Calculated properties

Calculations on the band of the antisymmetric C-H stretch of CH2 bonded to two C (2 modes per cell) at the reacting site after the step O-H* + SiMe3(NC4H8) → O-SiMe2(NC4H8)* + CH4 on amorphous SiO2 slab bearing 4.1 OH per square nanometer of surface (cell area 1.5 nm²) with r2SCAN+rVV10 (remark: not checked against measurements; one small patch, and a learned potential made the glass; the product may have lower forms) yield an infrared intensity per cell for polarization perpendicular to the surface of 15 km/mol.